Calculated properties

Formula	Space group	Theory	Longitudinal sound velocity [km s⁻¹]	Transverse sound velocity [km s⁻¹]	θ_Debye [K]	lab value
stibnite Sb2S3	Pnma, no. 62	r²SCAN	2.96	1.73	180	Debye temperature = 310 K (orthorhombic)